* CrRuPt<sub>2</sub>Cd<sub>2</sub> (R3m, No. 160): PBE (remark: doubtful) density of states N(E) averaged over approximately E<sub>F</sub> ± 0.2 eV 0.728 states/eV per atom, spin polarization near the Fermi level 27.55 %, maximum atom-resolved spin moment 3.388 Bohr magnetons
* Mn<sub>2</sub>FePd<sub>9</sub> (P4/mmm, No. 123): PBE maximum atom-resolved spin moment 3.948 Bohr magnetons
* SnGe<sub>5</sub>Se<sub>2</sub>Te<sub>4</sub> (Cm, No. 8), uniaxial [001] strain of +2%, laterally clamped: LDA (remark: doubtful: the gap is so narrow that the bands may be inverted) electron band mass 0.19 m0
* SnSiGe<sub>8</sub>C<sub>2</sub> (Cm, No. 8): PBE density of states N(E) averaged over approximately E<sub>F</sub> ± 0.4 eV 0.097 states/eV per atom
* LiAlS2 (P3m1), +1.5% biaxial strain in the (0001) plane: WC (remark: without LO-TO splitting) top zone-centre optical mode 555 cm⁻¹
* In<sub>3</sub>Ag<sub>5</sub>S<sub>4</sub> (Cm, No. 8): PBEsol frequency of the lowest Γ-point optical mode (negative values denote imaginary frequencies) -42.37 cm⁻¹
* HfTiV<sub>2</sub>Si<sub>4</sub> (Pmmm, No. 47): PET-MAD-S 1.6 (machine-learned potential) isotropic shear modulus μ (Hill approximation) 41.55 GPa, isotropic Young's modulus in the Voigt–Reuss–Hill (VRH) scheme 113.2 GPa
* Cu2AuAl (Fm-3m): PET-OMat-S (machine-learned potential) mean atomic volume 14.1 Å^3/atom